Computed values

MnCu₄S₅ (I4̄, no. 82); GGA-PBEsol; mean density of states in a window of roughly ±0.2 eV centred on E_F: 0.434 states/eV per atom; spin polarization near the Fermi level: 41.74 %; maximum atom-resolved spin moment: 1.561 μ_B
Ag3Cu3Sn2 (R3m), at 3 GPa; GGA-PBEsol; computed bandgap: 0.00 eV
WCo4Cu (F-43m); EAM (force field); B_0: 179 GPa
Cu2HfZr2S8 (C2/m); PET-OMat-S (machine-learned potential); lowest q = 0 optical phonon frequency ν_opt (minus sign if imaginary): 67.42 cm⁻¹
Ag₄PtCu₃ (C2/m, no. 12); vdW-DF-cx; mean density of states in a window of roughly ±0.2 eV centred on E_F: 0.260 states/eV per atom
Cu3AgZn2Si2S8 (C2); M08-SO; computed bandgap: 4.79 eV
BAl₃P₂As₂ (Cmm2, no. 35); optB88-vdW; CBM effective mass: 0.24 m_e
Ti₂Ta₂Ru₂Co₃Ni₃ (Cm, no. 8); HSE; mean density of states in a window of roughly ±0.4 eV centred on E_F: 0.779 states/eV per atom